First-principles data

alpha-quartz SiO2 (#154), H at an interstitial site (H_{i}), charge 0, spin 1/2, about C2 symmetry, nucleus: O with 2 Si at 1.61 Å, 2.72 Å from the atom with the most spin, mean of 2 alike
functional: r2SCAN on HSE06 geometries
remark: this charge is never the stable one; in a test radical the isotropic part was over 25% off the all-electron value
isotropic ¹⁷O hyperfine coupling a: -1.80 MHz
axial ¹⁷O hyperfine coupling b (A∥ = a + 2b): -1.99 MHz

monoclinic HfO2 (P21/c), Cr on Hf's site, charge +1, spin 1/2, about C1 symmetry, nucleus: O with 1 Cr at 1.83 Å and 2 Hf at 2.10 to 2.12 Å, 1.83 Å from the atom with the most spin
functional: HSE06
isotropic ¹⁷O hyperfine coupling a: 4.60 MHz
axial ¹⁷O hyperfine coupling b (A∥ = a + 2b): -6.34 MHz
quadrupole coupling eQVzz/h of ¹⁷O: -4.15 MHz
field-gradient asymmetry η: 0.09
net spin on the atom (in its Voronoi cell): -0.022 electrons
net s spin on the atom (in its PAW sphere): -0.001 electrons

sapphire (Al2O3), H at an interstitial site neighboring C incorporated on the Al sublattice (H_{i}–C_{Al}), charge +1, spin 1/2, about C1 symmetry, nucleus: O with 4 Al at 1.84 to 1.97 Å, 2.55 Å from the atom with the most spin
functional: r2SCAN on HSE06 geometries
remark: this charge is never the stable one; in a test radical the isotropic part was over 25% off the all-electron value
isotropic ¹⁷O hyperfine coupling a: -9.88 MHz
axial ¹⁷O hyperfine coupling b (A∥ = a + 2b): -3.41 MHz